Si: silicon with 2 C and 1 O added, and 1 Si removed, structure 24a5d3
functional: PBEsol
energy from the start: -0.92 eV

SiC: 4H-SiC with 2 C, 1 F and 1 N added, in charge state +1, structure 0fb07e
functional: PBEsol
energy from the start: -3.71 eV

HfO2: the (−111) surface of monoclinic HfO2 with 1 N, 1 O and 2 H added, structure 475d56
functional: PBEsol
energy from the start: 0.14 eV

AlN: AlN with 1 C, 2 Sc and 1 H added, and 2 Al and 1 N removed, in charge state +1, structure 3dac07
functional: PBEsol
energy from the start: -0.42 eV